Formula & Space group & Theory & Absolute local spin moment on Yb including SOC [μ_B] & Total spin moment M$_{spin}$ with spin–orbit coupling (SOC) [μB per formula unit] \\
\hline
Yb2O3 & Ia-3 & r²SCAN & 0.84 & 0.92 \\